Calculated properties

Formula  Space group  Method  Result  measured
SnTe2S6  P-3  derived from the RPA on formation and cohesion (on PBEsol's orbitals)  formation energy per S atom by the RPA -0.21 eV  -
Cs3Mo2Cl9  R3m  r²SCAN+U+rVV10  largest atomic moment 2.05 μB; magnetisation 0.00 T; lead of parallel spins over the best other order -46 meV per magnetic atom  -
rubidium auride oxide  Cmcm  HSE06 hybrid DFT  calculated band gap 1.4 eV  -
lithium hydrogen sulfate  P21  DFT (PBE)  energy of formation -1.5 eV/atom  LiHSO4 (P21/c): formation enthalpy -1143 kJ/mol